Simulation summary

GePbC in I41md by r2SCAN+SOC -> density of states within about 0.2 eV of the Fermi level 0.469 states/eV per atom
SrRuCuZn in R3m, No. 160 by LDA -> density of states within about 0.2 eV of the Fermi level 0.502 states/eV per atom
cerium fluorosulfide in P63/mmc, No. 194 by MS1 -> density of states within about 0.2 eV of the Fermi level 1.832 states/eV per atom, spin polarisation near the Fermi level 100 %, largest spin moment on one atom 0.901 μB
LuAu2 in P6/mmm, No. 191, +2.4% uniaxial strain along [0001] by r2SCAN+D4 -> density of states within about 0.2 eV of the Fermi level 0.551 states/eV per atom, mean Fermi velocity 6.293 10⁵ m/s, uniaxial stress, positive in tension 2.523 GPa